We ran TASK on zinc blende BePo and found that its calculated energy band gap is 2.78 eV.